Simulation summary

## MgNiFeO₄ [C2/m]
r2SCAN+U results
remark: the magnetic order is undecided
net magnetic moment μ: 0.71 Bohr magnetons per atom

## La₂NiVO₆ [P2₁/c]
DFT-r2SCAN results
remark: the magnetic order is undecided
net magnetic moment μ: 0.30 Bohr magnetons per atom

## NaPbP₂Se₆ [R3]
DFT-r2SCAN results
net magnetic moment μ: 0.00 Bohr magnetons per atom

## CsNbBr₆ [F-43m]
r2SCAN+rVV10 results
net magnetic moment μ: 0.00 Bohr magnetons per atom

## LiMnSi₂O₆ [C2/c]
r2SCAN+U+rVV10 results
net magnetic moment μ: 0.00 Bohr magnetons per atom

## Mg₃Nb₂O₈ [R-3m]
DFT-PBE results
net magnetic moment μ: 0.00 Bohr magnetons per atom

## TlAuS₂ [Cmcm]
DFT-r2SCAN results
net magnetic moment μ: 0.00 Bohr magnetons per atom

## Nd₂O₂S [P-3m1]
DFT-PBE results
remark: 4f moments left out
net magnetic moment μ: 0.00 Bohr magnetons per atom

## YBO₃ [R32]
DFT-r2SCAN results
net magnetic moment μ: 0.00 Bohr magnetons per atom

## Sr₂MnSbO₆ [C2/m]
r2SCAN+U results
net magnetic moment μ: 0.40 Bohr magnetons per atom

## Mg₅Ag [I4/mcm]
DFT-r2SCAN results
net magnetic moment μ: 0.00 Bohr magnetons per atom

## β-CoGa
DFT-r2SCAN results
net magnetic moment μ: 0.00 Bohr magnetons per atom